First-principles data

When the step along [-111] on the (211) surface of W [Im-3m] (unreconstructed, one layer high) is calculated with LDA on rescaled PBEsol geometries (remark: the same calculation in r2SCAN+rVV10 missed its lab check; not converged with the slab's thickness or the k-mesh; depends on the convention for the terraces' area, here their perpendicular projection), the formation energy per unit step length extrapolated to the non-interacting step limit from terrace widths between 6.7 and 15.6 Å is 71.5 meV/Å.
When the step edge parallel to [001] between (110) terraces of metallic rhodium [Fm-3m, #225] (unreconstructed, one layer high) is calculated with LDA on rescaled PBEsol geometries (remark: the same calculation in r2SCAN+rVV10 missed its lab check; not converged with the slab's thickness or the k-mesh), the formation energy per unit step length extrapolated to the non-interacting step limit from terrace widths between 4.0 and 14.7 Å is 79.2 meV/Å.